Computed values

optB88-vdW//rev-vdW-DF2 run on reaction AlH(CH3)2* → AlH(CH3)* + CH3* on Al/Ni-terminated NiAl(110) precovered with 5.3 CH3 per nm², simulation cell of 0.94 nm² in the surface plane (remark: this method puts whole depositions too far uphill) finished: energy of reaction with all species adsorbed separately = 0.42 eV